First-principles data

According to PBEsol on r2SCAN+rVV10 geometries, the perovskite compound CaTiO3 ((111)-oriented film under -2% biaxial strain, space group P21/c, pseudocubic setting with a ≤ b ≤ c) (remark: not checked against measurements) has a mean Ca Born charge Z* parallel to a of 2.40 e, an average Born dynamical charge of Ca along b of 2.45 e, an average Born effective charge of Ca along the c axis of 2.45 e, a mean Ti Born charge Z* parallel to a of 7.04 e, an average Born dynamical charge of Ti along b of 6.92 e and an average Born effective charge of Ti along the c axis of 6.92 e.
According to PBEsol on r2SCAN+rVV10 geometries, anatase-phase TiO2 in which 1 Ca and 2 Ta replace Ti atoms in a cell of 8 formula units (lowest-energy configuration found, zero stress, space group P1, axes of the ideal anatase cell with a ≤ b) (remark: not checked against measurements) has a mean Ca Born charge Z* parallel to a of 2.43 e, an average Born dynamical charge of Ca along b of 2.57 e, an average Born effective charge of Ca along the c axis of 2.72 e, a mean O Born charge Z* parallel to a of -3.03 e, an average Born dynamical charge of O along b of -2.95 e and an average Born effective charge of O along the c axis of -2.63 e.
At the PBEsol on r2SCAN+rVV10 geometries level, perovskite CaTiO3 with 1 Y for Ti and 1 Ta for Ti in 8 formula units (lowest arrangement found, stress-free, space group P1, pseudocubic axes a ≤ b ≤ c) (remark: not checked against measurements) shows a mean Ca Born charge Z* parallel to a of 2.46 e, an average Born dynamical charge of Ca along b of 2.44 e, an average Born effective charge of Ca along the c axis of 2.44 e, a mean Ti Born charge Z* parallel to a of 6.29 e, an average Born dynamical charge of Ti along b of 6.30 e and an average Born effective charge of Ti along the c axis of 6.10 e.
According to PBEsol on r2SCAN+rVV10 geometries, the 8-formula-unit perovskite CaTiO3 cell containing 1 Y in place of Ti and 1 H on interstitial sites (lowest-energy configuration found, zero stress, space group P1, pseudocubic axes with a ≤ b ≤ c) (remark: not checked against measurements) has a mean Ca Born charge Z* parallel to a of 2.49 e, an average Born dynamical charge of Ca along b of 2.41 e, an average Born effective charge of Ca along the c axis of 2.43 e, a mean Ti Born charge Z* parallel to a of 6.07 e, an average Born dynamical charge of Ti along b of 5.93 e and an average Born effective charge of Ti along the c axis of 5.76 e.